Simulation summary

KAc₂OsSe₆ in Fm3̄m was studied in WC, where its theoretical energy gap equals 0.00 eV.